First-principles data

Crystal; Space group; Theory; Result
ScNiIrGa; I-4m2; r2SCAN; "average net Bader charge per Sc atom 1.56 e; average net Bader charge per Ni atom -0.34 e; average net Bader charge per Ir atom -1.52 e; average net Bader charge per Ga atom 0.30 e"
Ag2SbS3; Imm2; r2SCAN+rVV10; "average net Bader charge per Ag atom 0.45 e; average net Bader charge per Sb atom 1.37 e; average net Bader charge per S atom -0.76 e"
IrBr2Cl2; P2/m; r2SCAN+rVV10; "average net Bader charge per Ir atom 0.97 e; average net Bader charge per Br atom -0.14 e; average net Bader charge per Cl atom -0.35 e"
CaGaF5; C2/c; r2SCAN; "average net Bader charge per Ca atom 1.72 e; average net Bader charge per Ga atom 2.22 e; average net Bader charge per F atom -0.79 e"
YRhNpO6; P-31c; r2SCAN+U; "average net Bader charge per Y atom 2.33 e; average net Bader charge per Rh atom 1.42 e; average net Bader charge per Np atom 2.77 e; average net Bader charge per O atom -1.09 e"
AgCu2SbTe4; I-42m; r2SCAN+rVV10; "average net Bader charge per Ag atom 0.11 e; average net Bader charge per Cu atom 0.21 e; average net Bader charge per Sb atom 0.50 e; average net Bader charge per Te atom -0.26 e"
SrCa2ZnSe4; Cmcm; r2SCAN+rVV10; "average net Bader charge per Sr atom 1.55 e; average net Bader charge per Ca atom 1.49 e; average net Bader charge per Zn atom 0.76 e; average net Bader charge per Se atom -1.32 e"
C14H12Cl2N2O2Os; C2/c; r2SCAN+rVV10; "average net Bader charge per N atom -1.33 e; average net Bader charge per H atom 0.08 e; average net Bader charge per Os atom 1.38 e; average net Bader charge per C atom 0.28 e; average net Bader charge per O atom -1.21 e; average net Bader charge per Cl atom -0.58 e"
Zr2MoPt; P4/mmm; r2SCAN; "average net Bader charge per Zr atom 1.38 e; average net Bader charge per Mo atom -1.07 e; average net Bader charge per Pt atom -1.69 e"
V3W; Cmcm; r2SCAN; "average net Bader charge per V atom 0.41 e; average net Bader charge per W atom -1.24 e"
BaRuAl3; Pm-3m; r2SCAN; "average net Bader charge per Ba atom 1.00 e; average net Bader charge per Ru atom -4.55 e; average net Bader charge per Al atom 1.18 e"
Li6CuB4O10; P1; r2SCAN+U; "average net Bader charge per Li atom 0.90 e; average net Bader charge per Cu atom 1.22 e; average net Bader charge per B atom 2.41 e; average net Bader charge per O atom -1.63 e"
Ni3Pt3Al2; Pmmm; r2SCAN; "average net Bader charge per Ni atom -0.05 e; average net Bader charge per Pt atom -1.36 e; average net Bader charge per Al atom 2.11 e"
Ta2Pd; P4/nmm; r2SCAN; "average net Bader charge per Ta atom 0.41 e; average net Bader charge per Pd atom -0.83 e"
Rh2ZnSi; P4/mmm; r2SCAN; "average net Bader charge per Rh atom -0.77 e; average net Bader charge per Zn atom 0.44 e; average net Bader charge per Si atom 1.10 e"
PtAu5; C2/m; r2SCAN; "average net Bader charge per Pt atom -0.10 e; average net Bader charge per Au atom 0.02 e"
Ti5Ru6In; Immm; r2SCAN; "average net Bader charge per Ti atom 1.46 e; average net Bader charge per Ru atom -1.27 e; average net Bader charge per In atom 0.35 e"
Mg2PdCuGe2; Ibam; r2SCAN; "average net Bader charge per Mg atom 1.59 e; average net Bader charge per Pd atom -0.88 e; average net Bader charge per Cu atom -0.28 e; average net Bader charge per Ge atom -1.02 e"
SrPbCdCl6; P4_2nm; r2SCAN+rVV10; "average net Bader charge per Sr atom 1.64 e; average net Bader charge per Pb atom 1.36 e; average net Bader charge per Cd atom 1.25 e; average net Bader charge per Cl atom -0.71 e"
aluminium oxychloride; Pca2_1; r2SCAN+rVV10; "average net Bader charge per Al atom 2.54 e; average net Bader charge per O atom -1.73 e; average net Bader charge per Cl atom -0.81 e"
Cr6RuIr5; Immm; r2SCAN; "average net Bader charge per Cr atom 0.91 e; average net Bader charge per Ru atom -0.50 e; average net Bader charge per Ir atom -0.99 e"
Ti4ZnAlO2; P-6m2; r2SCAN; "average net Bader charge per Ti atom 1.15 e; average net Bader charge per Zn atom -0.89 e; average net Bader charge per Al atom -0.77 e; average net Bader charge per O atom -1.47 e"
Ca12MgZn5; Immm; r2SCAN; "average net Bader charge per Ca atom 1.13 e; average net Bader charge per Mg atom -2.61 e; average net Bader charge per Zn atom -2.19 e"
BaMg3Al; P2_1/m; r2SCAN; "average net Bader charge per Ba atom 1.01 e; average net Bader charge per Mg atom 0.71 e; average net Bader charge per Al atom -3.13 e"
Tm3Mn3Ga2Si; P-62m; r2SCAN; "average net Bader charge per Tm atom 1.48 e; average net Bader charge per Mn atom 0.09 e; average net Bader charge per Ga atom -1.60 e; average net Bader charge per Si atom -1.52 e"
C9H12N2O3; P-1; r2SCAN+rVV10; "average net Bader charge per C atom 0.60 e; average net Bader charge per H atom 0.06 e; average net Bader charge per O atom -1.19 e; average net Bader charge per N atom -1.28 e"
EuNb2O6; Pnma; r2SCAN; "average net Bader charge per Eu atom 1.83 e; average net Bader charge per Nb atom 2.82 e; average net Bader charge per O atom -1.25 e"
ZrPd9Au2; P4/mmm; r2SCAN; "average net Bader charge per Zr atom 1.84 e; average net Bader charge per Pd atom -0.17 e; average net Bader charge per Au atom -0.17 e"
Ba4Ag; I4/m; r2SCAN; "average net Bader charge per Ba atom 0.42 e; average net Bader charge per Ag atom -1.69 e"
Rb2AuAsS4; P2_1/m; r2SCAN+rVV10; "average net Bader charge per Rb atom 0.83 e; average net Bader charge per Au atom 0.08 e; average net Bader charge per As atom 1.18 e; average net Bader charge per S atom -0.73 e"
CaZn9Al2; I4_1/amd; r2SCAN; "average net Bader charge per Ca atom 1.40 e; average net Bader charge per Zn atom -0.35 e; average net Bader charge per Al atom 0.86 e"
PbHgTeO6; P-31c; r2SCAN; "average net Bader charge per Pb atom 2.18 e; average net Bader charge per Hg atom 1.25 e; average net Bader charge per Te atom 3.37 e; average net Bader charge per O atom -1.13 e"